Computed values

Within a learned potential, harmonic, on a structure that the potential relaxed and DFT didn't, ordered Na0.25Li1.75BeF4 (P2/m) (element: Li) is found to have a lowest Γ-point optical phonon frequency from a machine-learned potential (negative if imaginary) of 78 cm-1, a maximum phonon frequency at Γ from a machine-learned interatomic potential (no NAC) of 944 cm-1, a lowest phonon frequency at cell-doubling wavevectors from a machine-learning potential (negative if imaginary) of 56 cm-1, a frequency of the most unstable phonon mode with a machine-learned interatomic potential (negative, or 0 if all modes are stable) of 0 cm-1, a maximum phonon frequency (machine-learning potential) of 985 cm-1 and a mean phonon frequency ⟨ω⟩ (MLIP) of 381 cm-1.

InAl3Sb4 (P-43m) was studied in r2SCAN+rVV10, where its phononic thermal conductivity κph parallel to the crystallographic a axis at 300 K from the BTE at the r2SCAN level equals 20.96 W/m·K, its r2SCAN lattice thermal conductivity κL in the b direction at 300 K from the phonon Boltzmann equation equals 20.96 W/m·K, its c-axis lattice thermal conductivity at 300 K from the Boltzmann transport equation with r2SCAN equals 20.96 W/m·K, its phonon mean-free-path at a normalised accumulated thermal conductivity of 0.5 at 300 K (Peierls–Boltzmann equation, r²SCAN) equals 299.5 nm, its κL (avg., isotopically pure, 300 K, r2SCAN-BTE) equals 21.22 W/m·K and its four-phonon scattering fraction for heat-carrying modes at 300 K from the Boltzmann transport equation with r2SCAN equals 15.7 %.

Within Boltzmann equation in r2SCAN+U, V2SiO4 (Fd-3m) (temperature: 300, grain: 20) (remark: without scattering by spins) is found to have a directionally averaged κL at 300 K (BTE, r2SCAN+U) of 35.50 W/m·K, a r2SCAN+U BTE phonon thermal conductivity κph in the direction of poorest heat conduction at 300 K of 35.50 W/m·K, a κL,max/κL,min at 300 K from the r²SCAN+U phonon BTE of 1.00 and a r2SCAN+U direction-averaged lattice thermal conductivity κL for 20 nm grains at 300 K of 8.8 W/m·K.

GeNbCl6F2 (C2/m) was studied in r2SCAN+rVV10, where its mass density equals 2.79 g cm⁻³, its E_hull (compound itself excluded from the hull) equals 17 meV atom⁻¹ and its cohesive energy (E_coh) equals 3.82 eV atom⁻¹.

AgCuZn2Au2Si2Te8 (P1) was studied in r²SCAN, where its mean atomic volume equals 28.6 A^3/atom.

Sr2HgSn (Fm-3m) (temperature: 600, bands: hse06, carriers: holes, doping: 19) was studied in strained cells' levels (r2SCAN, without spin-orbit coupling), where its valence-band deformation potential equals 0.3 eV.

The (110) surface of ScGa2Al (P4/mmm) was studied in r²SCAN, where its surface energy equals 1.21 J/m².

Within HSE06, La2BeO4 (P21/c) is found to have a calculated Eg of 5.55 eV.

Within r²SCAN, Si5Se6S4 (I-4) is found to have an E_f of -0.59 eV atom⁻¹.

Tl2BaHfTe4 (I-42m) was studied in HSEsol, where its E_f equals -0.91 eV atom⁻¹.

Li5Ag3Mg4Ge4Te16 (P-4) was studied in r²SCAN, where its E_f equals -0.58 eV atom⁻¹.

Within r²SCAN, the (01-14) surface of Hf3C2N (P-3m1) is found to have a surface energy of 1.79 J/m².

The (111) surface of TmBiO3 (C2/c) was studied in r²SCAN, where its surface energy equals 0.74 J/m².

high-pressure orthorhombic WO2 (temperature: 300) was studied in r²SCAN, where its max. principal κL (300 K, BTE, r2SCAN) equals 30.78 W/m·K, its κL (avg., isotopically pure, 300 K, r2SCAN-BTE) equals 26.83 W/m·K, its four-phonon scattering fraction for heat-carrying modes at 300 K from the Boltzmann transport equation with r2SCAN equals 1.3 %, its phonon mean-free-path at a normalised accumulated thermal conductivity of 0.5 at 300 K (Peierls–Boltzmann equation, r²SCAN) equals 148.7 nm, its phononic thermal conductivity κph parallel to the crystallographic a axis at 300 K from the BTE at the r2SCAN level equals 30.78 W/m·K and its r2SCAN lattice thermal conductivity κL in the b direction at 300 K from the phonon Boltzmann equation equals 27.34 W/m·K.

Within r2SCAN+rVV10, B6Sb (R-3m) is found to have a modulus of elasticity in shear of 147 GPa and a Young's modulus E of 342 GPa.

Within r2SCAN+U+rVV10, without spin-orbit coupling, averaged at 300 K, over all directions, hexagonal perovskite BaNiO3 is found to have a mean hole effective mass mh* of 3.18 m0.

Zn6Ge5SiAs12 (C2) was studied in r²SCAN, where its magnetization M equals 0.00 μB per atom.

Within HSE06, Ba4Al6WO16 (I-4m2) is found to have a calculated Eg (direct) of 5.57 eV and a calculated energy gap including spin-orbit interaction of 5.57 eV.

Within r²SCAN, the (001) surface of KMgPO4 (P21) (alt. termination) is found to have a surface energy of 0.53 J/m².

InAl3Bi3As (R3m) was studied in Meep, on r2SCAN, where its 365 nm extinction ratio as a wire-grid polarizer equals 54.3 dB and its WGP transmission T (λ = 365 nm) equals 56 %.

Th2Mn6CoNiP24 (R-3) was studied in r²SCAN, where its mass density equals 5.63 g cm⁻³, its E_hull (compound itself excluded from the hull) equals 45 meV atom⁻¹, its cohesive energy (E_coh) equals 4.12 eV atom⁻¹ and its Fermi-level density of states equals 0.10 per eV per atom.

Within r2SCAN with the coupling to phonons, Sc3Ti5C8 (R-3m) is found to have a Sommerfeld constant γ from r2SCAN of 17.95 mJ/(mol K²).

Within r2SCANh, RbLu7Ga6Si2O24 (C2) is found to have an optical dielectric constant of 3.22, a lowest zone-center optical phonon frequency of 32 cm-1 and a highest optical phonon frequency for q → 0 including the nonanalytic term of 1085 cm-1.

Within ensemble Monte Carlo (on r2SCAN's valleys corrected by HSE06), CuHgCdAlTe4 (I-4) (bands: hse06, direction: fastest, kelvin: 300, field: 100, length: 50) is found to have a peak electron drift velocity of 1.32 10⁷ cm/s, an electric field to reach 90% of the maximum electron drift velocity of 8.2 kV/cm, an electric field at peak electron drift velocity of 11 kV/cm, a (v_peak − vd(2E_peak))/v_peak for electrons of 21 %, a v_drift (electrons, F = 100 kV/cm) of 0.60 10⁷ cm/s and an average electron energy at 100 kV/cm of 0.685 eV.